Simulation summary

## NiVGe (110) surface [Pnma], slab thickness = 9.3 Å
hybrid DFT (HSE06) results
work function: 4.24 eV

## SrCaCu2P2 [P-3m1]
N12 results
remark: doubtful: it includes the strain energy of another functional's geometry
E_form: -0.75 eV atom⁻¹

## Cu6PdPt [P4/mmm], Ni_Pd, 1 out of 4
DFT (r2SCAN) results
average DOS within approximately ±0.4 eV of the Fermi level: 0.446 states/eV per atom

## ZnCu2SiS3Te (010) surface [Cm], slab thickness = 11.3 Å
DFT (r2SCAN) results
electron affinity: 3.87 eV

## AuSb2S2 [P21/m], 2D sheet, 1-layer
r2SCAN+SOC results
remark: doubtful: the k-mesh, or the interpolation on it, may be too coarse
average DOS within approximately ±0.2 eV of the Fermi level: 0.210 states/eV per atom

## AlSc3Y2N6 [Pm], neutral V_N (site 3 of 6), 24-atom supercell, referenced to the pure elements
DFT (PBEsol) results
formation energy E_f: 3.31 eV

## Zn2SrF6 [C2/m], neutral V_Zn, simulation box of 36 atoms
r2SCAN+D3(BJ)-ATM results
highest spin magnetic moment among all atomic sites: 0.267 Bohr magnetons

## SrLaRu2Ge2 [P4mm], neutral Ru vacancy, 24-atom cell, from the pure elements
DFT-LDA results
remark: doubtful: it includes the strain energy of another functional's geometry
formation energy E_f: 1.25 eV